Computed values

MgPb2SSe2 [P3m1] / PET-OMat-S (machine-learned potential) / E_f: -0.76 eV/atom
tetragonal VRuCo2 [P4/mmm] / PBEsol+DMFT / largest long-lived d-shell local moment in the paramagnetic state: 0.255 μ_B / largest unscreened (instantaneous) d-shell local moment: 1.831 μ_B / quasiparticle mass enhancement: 1.411
monoclinic GaAlP2 [C2/m], under 0.5 GPa / DFT (PBEsol) (remark: doubtful) / average high-frequency dielectric constant: 12.04 / zero-frequency electronic refractive index (directional average): 3.469
tetragonal Y3Pt2Ga [P4/mmm] / DFT (PBEsol) / C33: 127.0 GPa / C44: 43.00 GPa / ν_H: 0.327 / polycrystalline longitudinal elastic wave velocity v_l: 3.925 km s⁻¹ / transverse elastic wave velocity in the polycrystal: 1.990 km s⁻¹ / Debye characteristic temperature from elastic data: 240.3 K
tetragonal Y3PdZn2 [P4/mmm] / DFT (r2SCAN) / density of states within about 0.2 eV of the Fermi energy: 0.627 states/eV per atom / Drude plasma energy ħω_p averaged over directions: 3.973 eV / Drude plasma frequency for light polarized in the basal plane: 4.297 eV / unscreened plasma frequency along c: 3.228 eV / ρ × λ (directional average): 15.07 10⁻¹⁶ Ω m² / in-plane ρ_0 × λ (⊥ c): 13.17 10⁻¹⁶ Ω m²
monoclinic GaAl3PSb3 [Cm] / hybrid DFT (HSE06) / computed band-gap energy: 1.12 eV
rhombohedral Ca2SbI [R-3m] / DFT (PBEsol) / average volume per atom: 33.4 Å³ per atom
trigonal Zn2SeTe [P3m1] / GW (G₀W₀@r2SCAN) / computed band-gap energy: 1.76 eV; vs expt.: ZnSe0.5Te0.5 (alloy, F-43m): band gap = 2.12 eV
cubic In4Sb3As [Pm-3m] / DFT (PBEsol) / bulk elastic modulus: 60 GPa
Zn4Br7Cl [Fmm2] / r2SCAN+D3(BJ) / average volume per atom: 27.8 Å³ per atom
trigonal Ti3SSe5 [P3m1] / r2SCAN+D3(BJ) / ρ_calc: 4.930 g/cm^3 / average nearest-neighbor distance: 2.515 angstrom / lattice parameter a: 3.509 angstrom / c: 18.02 angstrom / mean distance d_avg of the 6 nearest atoms from the Ti site: 2.524 angstrom
tetragonal Mn3Co4Sn [I4/mmm] / hybrid DFT (HSE06) / net magnetization: 2.28 μ_B/atom